{"formula": "cubic spinel ZnGa2O4", "case": "under uniaxial strain of -0.8% in the [001] direction", "xc": "DFT-LDA", "remark": "doubtful", "orientationally averaged effective hole mass (harmonic average) [m₀]": 1.617}
{"formula": "BaSrHf2O6", "sg": "#160", "case": "fixed BaSrTi2O6 cell", "xc": "HSE", "calculated minimum direct energy gap [eV]": 5.481}
{"formula": "WCu4", "sg": "#166", "xc": "HSE", "average DOS within approximately ±0.2 eV of the Fermi level [states/eV per atom]": 0.341}
{"formula": "SrCa3SiGe", "sg": "#1", "xc": "MACE-MPA-0+D3(BJ) (machine-learned potential)", "bulk modulus K [GPa]": 39}